Simulation summary

the reaction Rh(C2H4)2(acac)(g) + 3/4 CH3OH(g) → Rh(s) + 2 C2H4(g) + 3/2 C2H2(g) + 11/4 CO(g) + 7/2 H2(g), acac: acetylacetonate by r2SCAN+rVV10//rev-vdW-DF2 (remark: this method missed its lab check, putting depositions too far uphill) => electronic energy of reaction 8.94 eV, free energy change of the reaction at 200 °C, 1 bar of each gas 2.29 eV, free energy change of the reaction at 300 °C, 1 bar of each gas 1.15 eV, free energy change of the reaction at 400 °C, 1 bar of each gas 0.00 eV